Calculations on Zn₄CaS₅ [#119] (keeping the CaZn₄Se₅ lattice) with r²SCAN yield a softest optical mode frequency at q = 0 (negative if unstable) of 49.01 cm⁻¹, a mean high-frequency relative permittivity of 5.050, a long-wavelength index of refraction (isotropic average) of 2.247 and an optical anisotropy Δn (n_e − n_o) of -0.021.

Calculations on gamma-P3N5 [Imm2] (at 4 GPa) with PBEsol yield a softest optical mode frequency at q = 0 (negative if unstable) of 262.9 cm⁻¹, an average κ_L at 300 K of 95.49 W/(m K) and an isotropic average of the lattice thermal conductivity tensor at 300 K in the absence of isotopic disorder of 95.71 W/(m K).

With r²SCAN, we obtain for ordered Al₀.₈Ga₀.₂N [#71] a softest optical mode frequency at q = 0 (negative if unstable) of 172.4 cm⁻¹, a mean high-frequency relative permittivity of 5.150 and a long-wavelength index of refraction (isotropic average) of 2.269.

Calculations on Zr₃SiSe [#63] (+2.4% (001) biaxial strain) with HSE06 yield a softest optical mode frequency at q = 0 (negative if unstable) of 76.02 cm⁻¹.

Calculations on V3Mn2Fe [P4/mmm] with MACE-MPA-0 (machine-learned potential) yield a softest optical mode frequency at q = 0 (negative if unstable) of 119.7 cm⁻¹.

With r²SCAN, we obtain for AgPdSc₂ [#225] a softest optical mode frequency at q = 0 (negative if unstable) of 63.90 cm⁻¹.

With PBEsol, we obtain for Al₂Be₂Si₂P₅N [#1] (uniaxially strained by -3.6% along [100], zero transverse strain) a softest optical mode frequency at q = 0 (negative if unstable) of 113.1 cm⁻¹.

With PBEsol, we obtain for VTi₂C₂Si [#156] a softest optical mode frequency at q = 0 (negative if unstable) of 97.08 cm⁻¹, an ab-plane electron-phonon resistivity at 300 K of 15.17 μΩ·cm, a c-axis ρ_e-ph at 300 K of 34.96 μΩ·cm, an EPC constant λ of 0.235 and a mean free path l_e of conduction electrons at 300 K of 10.77 nm.

With PET-MAD-S 1.6 (machine-learned potential), we obtain for Zn₂Cd₂MgTe₅ [#160] a softest optical mode frequency at q = 0 (negative if unstable) of 21.14 cm⁻¹, an average κ_L at 300 K of 4.848 W/(m K), a κ_L (⊥ c, 300 K) of 5.568 W/(m K), a κ_L along the c axis at 300 K of 3.407 W/(m K) and an isotropic average of the lattice thermal conductivity tensor at 300 K in the absence of isotopic disorder of 4.978 W/(m K).

With r²SCAN, we obtain for Pt₂W [#139] a softest optical mode frequency at q = 0 (negative if unstable) of 62.32 cm⁻¹.

Calculations on Zn₄Si [#121] (keeping the Au₄Si lattice) with r²SCAN yield a softest optical mode frequency at q = 0 (negative if unstable) of -47.09 cm⁻¹.

With MACE-MPA-0 (machine-learned potential), we obtain for Ba2YAlO5 [Imma] a softest optical mode frequency at q = 0 (negative if unstable) of -70.88 cm⁻¹.

Calculations on SrMg2H6 [P4/mmm] (at 4 GPa) with r²SCAN yield a softest optical mode frequency at q = 0 (negative if unstable) of 176.9 cm⁻¹, a mean high-frequency relative permittivity of 3.455, a long-wavelength index of refraction (isotropic average) of 1.859 and an optical anisotropy Δn (n_e − n_o) of -0.098.

Calculations on NiBa₃O₄ [#167] (uniaxially strained by +2.4% along [112̄0], zero transverse strain) with HSE06 yield a softest optical mode frequency at q = 0 (negative if unstable) of -1100 cm⁻¹.

With PBEsol, we obtain for TiZnO₃ [#2] a softest optical mode frequency at q = 0 (negative if unstable) of 89.67 cm⁻¹, a mean high-frequency relative permittivity of 4.030 and a long-wavelength index of refraction (isotropic average) of 2.008.

Calculations on Co₂WTa₃ [#42] (+1.5% (001) biaxial strain) with PBEsol yield a softest optical mode frequency at q = 0 (negative if unstable) of 85.28 cm⁻¹.